When HfIr4Sc3 (space group I4/mmm) is calculated with DFT (r2SCAN), the energy width ΔE of the hyperbolic window is 0.00 eV and the mean ε2 over 800–2500 nm (interband only, no Drude term) is 27.
When AlCa2Zn3 (space group Cm) is calculated with DFT (r2SCAN), the energy width ΔE of the hyperbolic window is 0.00 eV and the mean ε2 over 800–2500 nm (interband only, no Drude term) is 40.
We ran DFT (r2SCAN) on Ag2Ga6Sr (space group Immm) and found that its energy width ΔE of the hyperbolic window is 0.00 eV and its mean ε2 over 800–2500 nm (interband only, no Drude term) is 27.
We ran r²SCAN+rVV10 on La3NZn (space group Pnma) and found that its energy width ΔE of the hyperbolic window is 0.00 eV and its mean ε2 over 800–2500 nm (interband only, no Drude term) is 34.
We ran DFT (r2SCAN) on Mg8SnBi2 (space group C2/m) and found that its energy width ΔE of the hyperbolic window is 0.00 eV and its mean ε2 over 800–2500 nm (interband only, no Drude term) is 48.
We ran DFT (r2SCAN) on NRhTi2 (space group R-3m) and found that its energy width ΔE of the hyperbolic window is 0.00 eV and its mean ε2 over 800–2500 nm (interband only, no Drude term) is 51.
We ran DFT (r2SCAN) on Dy2InPd2 (space group P4/mbm) and found that its energy width ΔE of the hyperbolic window is 0.00 eV and its mean ε2 over 800–2500 nm (interband only, no Drude term) is 42.
When Pd3Pt4In (space group I4/mmm) is calculated with DFT (r2SCAN), the energy width ΔE of the hyperbolic window is 0.00 eV and the mean ε2 over 800–2500 nm (interband only, no Drude term) is 58.
We ran DFT (r2SCAN) on Y5PdSe4 (space group C2/m) and found that its energy width ΔE of the hyperbolic window is 0.00 eV and its mean ε2 over 800–2500 nm (interband only, no Drude term) is 28.
We ran DFT (r2SCAN) on Ca2MgSr (space group P4/mmm) and found that its energy width ΔE of the hyperbolic window is 0.00 eV and its mean ε2 over 800–2500 nm (interband only, no Drude term) is 17.
When Mg3Sc2Zn3 (space group Pm) is calculated with DFT (r2SCAN), the energy width ΔE of the hyperbolic window is 0.00 eV and the mean ε2 over 800–2500 nm (interband only, no Drude term) is 37.
We ran r²SCAN+rVV10 on AgSeTe2 (space group R3m) and found that its energy width ΔE of the hyperbolic window is 0.00 eV and its mean ε2 over 800–2500 nm (interband only, no Drude term) is 58.
When CuAu2Zn6 (space group Immm) is calculated with DFT (r2SCAN), the energy width ΔE of the hyperbolic window is 0.00 eV and the mean ε2 over 800–2500 nm (interband only, no Drude term) is 35.
We ran DFT (r2SCAN) on AuCu3Ge4Y2 (space group P-4m2) and found that its energy width ΔE of the hyperbolic window is 0.00 eV and its mean ε2 over 800–2500 nm (interband only, no Drude term) is 32.
We ran DFT (r2SCAN) on Mg3Pd4Ti (space group P4/mmm) and found that its energy width ΔE of the hyperbolic window is 0.00 eV and its mean ε2 over 800–2500 nm (interband only, no Drude term) is 41.
We ran r²SCAN+rVV10 on Pt2SbTe2 (space group P6_3/mmc) and found that its energy width ΔE of the hyperbolic window is 0.00 eV and its mean ε2 over 800–2500 nm (interband only, no Drude term) is 44.